Computed values

tetragonal KLiCdTe2 (space group I-4m2); PBEsol; enthalpy of formation -0.83 eV/atom
ZrTi3S8 (space group R-3m); PBEsol; enthalpy of formation -1.40 eV/atom
cubic Ni6In2C (space group Fm-3m); PBEsol; enthalpy of formation -0.16 eV/atom
monoclinic In2Al2PSbAs2 (space group Pm); PBEsol+D3(BJ)+SOC; enthalpy of formation -0.18 eV/atom
ScPd2In2 (space group P-3m1); SCAN+rVV10; enthalpy of formation -0.79 eV/atom
orthorhombic InAlAsSb (space group P2221); rev-vdW-DF2; enthalpy of formation -0.19 eV/atom
rhombohedral InAl4N5 (space group R-3m); r2SCAN; enthalpy of formation -1.09 eV/atom
tetragonal CsMg2GaSe4 (space group I-42m); LDA; enthalpy of formation -0.94 eV/atom
orthorhombic La6InPb3 (space group Pmm2); PBEsol; enthalpy of formation -0.50 eV/atom
CaSWO6 (space group P3); PBEsol; enthalpy of formation -2.10 eV/atom
tetragonal TiIr2Cu (space group I4/mmm); revTPSS (remark: doubtful: it includes the strain energy of another functional's geometry); enthalpy of formation -0.44 eV/atom
hexagonal Ta3In3Al2 (space group P-62m); r2SCAN+SOC; enthalpy of formation 0.08 eV/atom
tetragonal Ba2Al4Si3Sn (space group P-4m2); AM05; enthalpy of formation -0.27 eV/atom
BaLaZn2In2 (space group P-3m1); AM05; enthalpy of formation -0.43 eV/atom
Ni2PdZn3 (space group P4/mmm); rVV10 (remark: doubtful: it includes the strain energy of another functional's geometry); enthalpy of formation -0.30 eV/atom
cubic Rb2LiAsF6 (space group Fm-3m); RPA@r2SCAN; enthalpy of formation -2.65 eV/atom
orthorhombic In2AlAs2N (space group Imm2); LDA; enthalpy of formation -0.30 eV/atom
AgLiCdO2 (space group C2/m); LDA (remark: doubtful: it includes the strain energy of another functional's geometry); enthalpy of formation -1.07 eV/atom
trigonal RbCu3SSe (space group P3m1); HSE06; enthalpy of formation -0.64 eV/atom
monoclinic BaAg2HfSe2S2 (space group C2); AM05; enthalpy of formation -1.02 eV/atom
cubic RuRh7 (space group Fm-3m); HSE06; enthalpy of formation 0.02 eV/atom
orthorhombic Mg2MoO5 (space group Cmcm); rSCAN (remark: doubtful: it includes the strain energy of another functional's geometry); enthalpy of formation -2.59 eV/atom
tetragonal Cu4SnSb (space group P4/mmm); r2SCAN+SOC; enthalpy of formation 0.16 eV/atom
rhombohedral K2SnTeO6 (space group R3); PBEsol; enthalpy of formation -1.58 eV/atom